First-principles data

According to HSE06 hybrid DFT, Pt on Si's site next to interstitial H in diamond cubic Si (Fd-3m) (charge 0, spin 1/2, about Cs symmetry, nucleus: Si with 4 Si at 2.36 to 2.38 Å, 3.89 Å from the atom with the most spin, mean of 2 alike) (remark: the isotropic part lacks core polarization) has a weakest principal silicon-29 hyperfine coupling of -11.9 MHz, a middle principal silicon-29 HFC value by magnitude of -12.2 MHz and a ²⁹Si A-tensor eigenvalue of greatest magnitude of -20.7 MHz.